According to r²SCAN, tetragonal Cu2MnZrS4 (I-42m) has a calculated minimum direct band gap of 1.42 eV.

According to HSE, monoclinic Eu(OH)2·H2O (P21/m) has a calculated minimum direct band gap of 1.74 eV.

According to HSE, trigonal Li2SnI6 (P-31m) has a calculated minimum direct band gap of 1.53 eV, a calculated band-gap energy (incl. SOC) of 1.17 eV and a calculated smallest same-k valence-to-conduction gap with SOC of 1.22 eV.

At the HSE level, orthorhombic Cr2Se2IBr (Pmm2) shows a calculated minimum direct band gap of 1.05 eV.

At the HSE level, monoclinic ZnGe2F6 (C2/c) shows a calculated minimum direct band gap of 5.54 eV and a calculated band-gap energy (incl. SOC) of 5.42 eV.

At the HSE level, BiMgO3 (P21/c) shows a calculated minimum direct band gap of 2.74 eV, a calculated band-gap energy (incl. SOC) of 2.19 eV and a calculated smallest same-k valence-to-conduction gap with SOC of 2.63 eV.

At the HSE level, orthorhombic Rb2Fe2O(AsO4)2 (Pnma) shows a calculated minimum direct band gap of 2.97 eV.

According to HSE, orthorhombic Ag2PS3 (silver hexathiohypodiphosphate) (P212121) has a calculated minimum direct band gap of 2.58 eV and a calculated band-gap energy (incl. SOC) of 2.53 eV.

According to HSE, BaSc2O(BO3)2 (R32) has a calculated minimum direct band gap of 5.71 eV and a calculated band-gap energy (incl. SOC) of 5.71 eV.

At the HSE level, RbMnTiS3 (P-1) shows a calculated minimum direct band gap of 1.85 eV.

According to HSE, La2NiSiI2 (P3m1) has a calculated minimum direct band gap of 0.80 eV, a calculated band-gap energy (incl. SOC) of 0.50 eV and a calculated smallest same-k valence-to-conduction gap with SOC of 0.79 eV.

At the HSE level, monoclinic C6H8CoO4 (P2/c) shows a calculated minimum direct band gap of 5.22 eV.

At the HSE level, triclinic C10H13N3O6 (P1) shows a calculated minimum direct band gap of 3.93 eV and a calculated band-gap energy (incl. SOC) of 3.93 eV.

According to HSE, orthorhombic CdV2O(PO4)2 (Pnma) has a calculated minimum direct band gap of 2.61 eV.

According to r²SCAN, trigonal CdZnO2 (P3m1) has a calculated minimum direct band gap of 0.58 eV.

At the r²SCAN+rVV10 level, orthorhombic TlLaHgTe3 (Cmcm) shows a calculated minimum direct band gap of 1.37 eV and a calculated band-gap energy (incl. SOC) of 1.19 eV.

At the HSE level, Rb4As2Se5 (Cm) shows a calculated minimum direct band gap of 2.59 eV and a calculated band-gap energy (incl. SOC) of 2.45 eV.

According to HSE, monoclinic Sr2BiFeO6 (P21/c) has a calculated minimum direct band gap of 1.94 eV and a calculated band-gap energy (incl. SOC) of 1.95 eV.

At the HSE level, Li5Br4Cl (P3m1) shows a calculated minimum direct band gap of 6.10 eV, a calculated band-gap energy (incl. SOC) of 5.92 eV and a calculated smallest same-k valence-to-conduction gap with SOC of 5.92 eV.

According to HSE, monoclinic Bi2CuTaO6 (P21/c) has a calculated minimum direct band gap of 2.93 eV, a calculated band-gap energy (incl. SOC) of 2.31 eV and a calculated smallest same-k valence-to-conduction gap with SOC of 2.31 eV.

At the HSE level, tetragonal RbCeSe4 (P4/nbm) shows a calculated minimum direct band gap of 2.20 eV.

At the HSE level, monoclinic Cs3PaSn2S6 (C2/m) shows a calculated minimum direct band gap of 2.17 eV, a calculated band-gap energy (incl. SOC) of 1.96 eV and a calculated smallest same-k valence-to-conduction gap with SOC of 2.09 eV.

According to r²SCAN+rVV10, orthorhombic LuPoBr (Pmmn) has a calculated minimum direct band gap of 1.30 eV and a calculated band-gap energy (incl. SOC) of 0.69 eV.

According to r²SCAN+U, YTi(PO4)2 (C2) has a calculated minimum direct band gap of 2.31 eV.

At the r²SCAN+rVV10 level, triclinic C13H14O4 (P-1) shows a calculated minimum direct band gap of 4.71 eV.

At the HSE level, orthorhombic K2SnBr4 (P21212) shows a calculated minimum direct band gap of 3.56 eV, a calculated band-gap energy (incl. SOC) of 2.98 eV and a calculated smallest same-k valence-to-conduction gap with SOC of 3.47 eV.

According to HSE, orthorhombic CeBS3 (cerium(III) thioborate) (Pna21) has a calculated minimum direct band gap of 3.34 eV.

At the HSE level, rhombohedral CsAuAl2Br8 (R-3) shows a calculated minimum direct band gap of 3.46 eV, a calculated band-gap energy (incl. SOC) of 3.17 eV and a calculated smallest same-k valence-to-conduction gap with SOC of 3.30 eV.

At the r²SCAN level, orthorhombic Cs2CuPdO4 (Amm2) shows a calculated minimum direct band gap of 0.34 eV.

Measurements on GaF3 (R-3c) find a band gap of 9.8 eV. At the HSE level, GaF3 (Cmcm) shows a calculated minimum direct band gap of 7.73 eV and a calculated band-gap energy (incl. SOC) of 7.73 eV.

At the HSE level, O3-lithium chromite shows a calculated minimum direct band gap of 5.00 eV.

At the HSE level, trigonal RbSc(SeO4)2 (P-3) shows a calculated minimum direct band gap of 6.33 eV and a calculated band-gap energy (incl. SOC) of 6.26 eV.